First-principles data

Formula; Space group; Case; Theory; Remark; Result
Ta2NbCrP4; Pmm2, No. 25; m/n superlattice, m = 1, n = 1; DFT (PBE); -; mean bond length at the Cr site for 6-fold coordination 2.423 Å
Pd2CoNiGe2Si2; Pm; 1 + 1 superlattice; r2SCAN meta-GGA; -; average DOS within approximately ±0.4 eV of the Fermi level 0.283 states/eV per atom
MgCdHg4Se6; C2, No. 5; m/n superlattice, m = 2, n = 2; MACE-MPA-0 (machine-learned potential); doubtful: it relaxed to a cell whose proportions differ from the given one's by over 8%; ΔEf -0.40 eV per atom
Al2AsBi; P-4m2, No. 115; -; PBE0; doubtful: the k-mesh, or the interpolation on it, may be too coarse; calculated Eg 1.37 eV